Computed values

Calculations on the Mn–Ge complex (Mn(Ga)–Ge(Ga)) in hexagonal gallium nitride (charge +1, spin 2, about C1 symmetry, nucleus: Ga with 4 N at 1.94 to 1.95 Å, 3.16 Å from the atom with the most spin) with DD-PBE0 on HSE06 geometries yield a CQ(⁶⁹Ga) of 2.92 MHz and a site spin magnetisation (Voronoi-cell integration) of 0.012 electrons.